{"formula": "polar orthorhombic (Pca21) HfO2 with Ho on 12.5% of the cation sites and compensating vacancies on 3.12% of the O sites", "case": "stress-free, one quasi-random Hf28Ho4O62 cell, uniform polarization reversal with the polar and spacer layers swapping roles", "xc": "LDA", "remark": "the same calculation in r2SCAN+rVV10 missed its lab check; real films switch at far lower fields", "intrinsic coercive field from the path's steepest slope (forward) [MV/cm]": 8.1, "intrinsic coercive field from the path's steepest slope (backward) [MV/cm]": 3.3}
{"formula": "w-Al0.75Sc0.25N with 6.25% Zr and 2.08% compensating vacancies on the cation sublattice", "case": "(0001) film at -1% biaxial strain, one quasi-random Al32Sc12Zr3N48 cell, uniform polarization reversal through the layered hexagonal structure", "xc": "PBEsol", "remark": "the same calculation in r2SCAN+rVV10 missed its lab check; real films switch at far lower fields", "intrinsic coercive field from the path's steepest slope (forward) [MV/cm]": 20.7, "intrinsic coercive field from the path's steepest slope (backward) [MV/cm]": 20.4}
{"formula": "polar orthorhombic (Pca21) HfO2 with Sc on 6.25% of the cation sites and compensating vacancies on 1.56% of the O sites", "case": "(111) film at +3% biaxial strain, one quasi-random Hf30Sc2O63 cell, uniform polarization reversal with the polar and spacer layers swapping roles", "xc": "PBEsol", "remark": "the same calculation in r2SCAN+rVV10 missed its lab check; real films switch at far lower fields", "intrinsic coercive field from the path's steepest slope (forward) [MV/cm]": 12.1, "intrinsic coercive field from the path's steepest slope (backward) [MV/cm]": 12.1}
{"formula": "polar o-phase HfO2 (Pca2_1) doped with Sr on 3.12% of cation sites, with 1.56% of the O sites vacant for charge compensation and a further 3.12% vacant uncompensated", "case": "stress-free, one quasi-random Hf31SrO61 cell, uniform polarization reversal with the polar and spacer layers swapping roles", "xc": "r²SCAN+rVV10", "remark": "this method missed its lab check; real films switch at far lower fields", "intrinsic coercive field from the path's steepest slope (forward) [MV/cm]": 15.6, "intrinsic coercive field from the path's steepest slope (backward) [MV/cm]": 11.3}
{"formula": "polar orthorhombic ZrO2 (space group Pca2_1) with 12.5% of the cations replaced by Y and 6.25% by W", "case": "stress-free, one quasi-random Zr26Y4W2O64 cell, uniform polarization reversal with oxygen crossing the cation planes, through Pbcm", "xc": "PBEsol", "remark": "the same calculation in r2SCAN+rVV10 missed its lab check; real films switch at far lower fields", "intrinsic coercive field from the path's steepest slope (forward) [MV/cm]": 16.2, "intrinsic coercive field from the path's steepest slope (backward) [MV/cm]": 17.1}
{"formula": "polar orthorhombic (Pca21) ZrO2 with La on 6.25% of the cation sites and compensating vacancies on 1.56% of the O sites", "case": "(001) film at -3% biaxial strain, one quasi-random Zr30La2O63 cell, uniform polarization reversal with oxygen crossing the cation planes, through Pbcm", "xc": "LDA", "remark": "the same calculation in r2SCAN+rVV10 missed its lab check; real films switch at far lower fields", "intrinsic coercive field from the path's steepest slope (forward) [MV/cm]": 20.4, "intrinsic coercive field from the path's steepest slope (backward) [MV/cm]": 17.1}
{"formula": "polar orthorhombic (Pca21) Hf0.5Zr0.5O2 with Sc on 12.5% of the cation sites and compensating vacancies on 3.12% of the O sites", "case": "(111) film at 0% biaxial strain, one quasi-random Hf14Zr14Sc4O62 cell, uniform polarization reversal with oxygen crossing the cation planes, through Pbcm", "xc": "r2SCAN", "remark": "the same calculation in r2SCAN+rVV10 missed its lab check; real films switch at far lower fields", "intrinsic coercive field from the path's steepest slope (forward) [MV/cm]": 20.6, "intrinsic coercive field from the path's steepest slope (backward) [MV/cm]": 18.8}
{"formula": "polar orthorhombic HfO2 (space group Pca2_1) with 6.25% of the cations replaced by Al and 3.12% by W", "case": "stress-free, one quasi-random Hf29Al2WO64 cell, uniform polarization reversal with oxygen crossing the cation planes, through Pbcm", "xc": "PBEsol", "remark": "the same calculation in r2SCAN+rVV10 missed its lab check; real films switch at far lower fields", "intrinsic coercive field from the path's steepest slope (forward) [MV/cm]": 17.0, "intrinsic coercive field from the path's steepest slope (backward) [MV/cm]": 15.5}
{"formula": "polar orthorhombic ZrO2 (space group Pca2_1) with 6.25% of the cations replaced by La and 3.12% by Mo", "case": "stress-free, one quasi-random Zr29La2MoO64 cell, uniform polarization reversal through the tetragonal structure", "xc": "r²SCAN+rVV10", "remark": "this method missed its lab check; real films switch at far lower fields", "intrinsic coercive field from the path's steepest slope (forward) [MV/cm]": 7.0, "intrinsic coercive field from the path's steepest slope (backward) [MV/cm]": 7.9}
{"formula": "polar Pca2₁ phase of Hf0.5Zr0.5O2 with 12.5 cat.% Ti", "case": "(111) film at 0% biaxial strain, one quasi-random Hf14Zr14Ti4O64 cell, uniform polarization reversal with oxygen crossing the cation planes, through Pbcm", "xc": "r2SCAN", "remark": "the same calculation in r2SCAN+rVV10 missed its lab check; real films switch at far lower fields", "intrinsic coercive field from the path's steepest slope (forward) [MV/cm]": 13.9, "intrinsic coercive field from the path's steepest slope (backward) [MV/cm]": 14.4}
{"formula": "polar orthorhombic HfO2 (space group Pca2_1) with 12.5% of the cations replaced by Al and 6.25% by Mo", "case": "stress-free, one quasi-random Hf26Al4Mo2O64 cell, uniform polarization reversal with the polar and spacer layers swapping roles", "xc": "r2SCAN", "remark": "the same calculation in r2SCAN+rVV10 missed its lab check; real films switch at far lower fields", "intrinsic coercive field from the path's steepest slope (forward) [MV/cm]": 14.2, "intrinsic coercive field from the path's steepest slope (backward) [MV/cm]": 14.7}
{"formula": "wurtzite-type AlN with lithium substituted on 12.5% and silicon on 25% of the cation sites", "case": "stress-free, one quasi-random Al30Si12Li6N48 cell, uniform polarization reversal through the layered hexagonal structure", "xc": "r²SCAN+rVV10", "remark": "this method missed its lab check; real films switch at far lower fields", "intrinsic coercive field from the path's steepest slope (forward) [MV/cm]": 30.7, "intrinsic coercive field from the path's steepest slope (backward) [MV/cm]": 30.6}
{"formula": "polar orthorhombic (Pca21) ZrO2", "case": "(011) film at +2% biaxial strain, uniform polarization reversal with the polar and spacer layers swapping roles", "xc": "r²SCAN+rVV10", "remark": "this method missed its lab check; real films switch at far lower fields", "intrinsic coercive field from the path's steepest slope (forward) [MV/cm]": 9.9, "intrinsic coercive field from the path's steepest slope (backward) [MV/cm]": 9.6}
{"formula": "wurtzite Zn0.67Mg0.33O doped with 4.17% Sr on the cation sites", "case": "stress-free, one quasi-random Zn30Mg16Sr2O48 cell, uniform polarization reversal through the layered hexagonal structure", "xc": "r2SCAN", "remark": "the same calculation in r2SCAN+rVV10 missed its lab check; real films switch at far lower fields", "intrinsic coercive field from the path's steepest slope (forward) [MV/cm]": 12.9, "intrinsic coercive field from the path's steepest slope (backward) [MV/cm]": 13.8}
{"formula": "polar orthorhombic (Pca21) Hf0.5Zr0.5O2 with Ba on 3.12% of the cation sites and compensating vacancies on 1.56% of the O sites", "case": "(001) film at +1% biaxial strain, one quasi-random Zr16Hf15BaO63 cell, uniform polarization reversal through the tetragonal structure", "xc": "r²SCAN+rVV10", "remark": "this method missed its lab check; the tetragonal structure is distorted; real films switch at far lower fields", "intrinsic coercive field from the path's steepest slope (forward) [MV/cm]": 12.2, "intrinsic coercive field from the path's steepest slope (backward) [MV/cm]": 10.1}
{"formula": "polar orthorhombic HfO2 (space group Pca2_1) with 6.25% of the cations replaced by La and 6.25% by Ta", "case": "(001) film at 0% biaxial strain, one quasi-random Hf28La2Ta2O64 cell, uniform polarization reversal with the polar and spacer layers swapping roles", "xc": "PBEsol", "remark": "the same calculation in r2SCAN+rVV10 missed its lab check; real films switch at far lower fields", "intrinsic coercive field from the path's steepest slope (forward) [MV/cm]": 12.3, "intrinsic coercive field from the path's steepest slope (backward) [MV/cm]": 11.3}
{"formula": "polar orthorhombic (Pca21) Hf0.5Zr0.5O2 with Ca on 6.25% of the cation sites and compensating vacancies on 3.12% of the O sites", "case": "(001) film at +2% biaxial strain, one quasi-random Hf15Zr15Ca2O62 cell, uniform polarization reversal with the polar and spacer layers swapping roles", "xc": "r2SCAN", "remark": "the same calculation in r2SCAN+rVV10 missed its lab check; real films switch at far lower fields", "intrinsic coercive field from the path's steepest slope (forward) [MV/cm]": 11.6, "intrinsic coercive field from the path's steepest slope (backward) [MV/cm]": 12.9}
{"formula": "non-centrosymmetric orthorhombic Pca21 ZrO2 with Se on 3.12% of the anion positions", "case": "stress-free, Zr32O62Se2 cell, uniform polarization reversal with oxygen crossing the cation planes, through Pbcm", "xc": "LDA", "remark": "the same calculation in r2SCAN+rVV10 missed its lab check; real films switch at far lower fields", "intrinsic coercive field from the path's steepest slope (forward) [MV/cm]": 10.7, "intrinsic coercive field from the path's steepest slope (backward) [MV/cm]": 10.7}
{"formula": "polar orthorhombic (Pca21) Hf0.5Zr0.5O2 with Y on 12.5% of the cation sites and W on 6.25% of the cation sites", "case": "stress-free, one quasi-random Hf13Zr13Y4W2O64 cell, uniform polarization reversal with oxygen crossing the cation planes, through Pbcm", "xc": "LDA", "remark": "the same calculation in r2SCAN+rVV10 missed its lab check; real films switch at far lower fields", "intrinsic coercive field from the path's steepest slope (forward) [MV/cm]": 20.7, "intrinsic coercive field from the path's steepest slope (backward) [MV/cm]": 22.0}
{"formula": "polar orthorhombic (Pca21) HfO2 with Cr on 12.5% of the cation sites and compensating vacancies on 3.12% of the O sites", "case": "stress-free, one quasi-random Hf28Cr4O62 cell, uniform polarization reversal with oxygen crossing the cation planes, through Pbcm", "xc": "PBEsol", "remark": "the same calculation in r2SCAN+rVV10 missed its lab check; includes an atom's hop to another site; real films switch at far lower fields", "intrinsic coercive field from the path's steepest slope (forward) [MV/cm]": 22.7, "intrinsic coercive field from the path's steepest slope (backward) [MV/cm]": 23.7}
{"formula": "wurtzite GaN with 4.17% of the anions replaced by P", "case": "stress-free, Ga48P2N46 cell, uniform polarization reversal through the layered hexagonal structure", "xc": "PBEsol", "remark": "the same calculation in r2SCAN+rVV10 missed its lab check; real films switch at far lower fields", "intrinsic coercive field from the path's steepest slope (forward) [MV/cm]": 37.7, "intrinsic coercive field from the path's steepest slope (backward) [MV/cm]": 37.8}
{"formula": "polar orthorhombic HfO2 (space group Pca2_1) with 6.25% of the cations replaced by Sc and 3.12% by W", "case": "stress-free, one quasi-random Hf29Sc2WO64 cell, uniform polarization reversal with oxygen crossing the cation planes, through Pbcm", "xc": "LDA", "remark": "the same calculation in r2SCAN+rVV10 missed its lab check; real films switch at far lower fields", "intrinsic coercive field from the path's steepest slope (forward) [MV/cm]": 19.0, "intrinsic coercive field from the path's steepest slope (backward) [MV/cm]": 18.7}
{"formula": "polar orthorhombic (Pca21) ZrO2 with Sr on 3.12% of the cation sites and Nb on 6.25% of the cation sites", "case": "stress-free, one quasi-random Zr29Nb2SrO64 cell, uniform polarization reversal with the polar and spacer layers swapping roles", "xc": "PBEsol", "remark": "the same calculation in r2SCAN+rVV10 missed its lab check; real films switch at far lower fields", "intrinsic coercive field from the path's steepest slope (forward) [MV/cm]": 9.3, "intrinsic coercive field from the path's steepest slope (backward) [MV/cm]": 9.2}
{"formula": "Pca2₁ Hf0.5Zr0.5O2", "case": "(011) film at +2% biaxial strain, one quasi-random Hf16Zr16O64 cell, uniform polarization reversal with oxygen crossing the cation planes, through Pbcm", "xc": "r2SCAN", "remark": "the same calculation in r2SCAN+rVV10 missed its lab check; real films switch at far lower fields", "intrinsic coercive field from the path's steepest slope (forward) [MV/cm]": 15.4, "intrinsic coercive field from the path's steepest slope (backward) [MV/cm]": 15.6}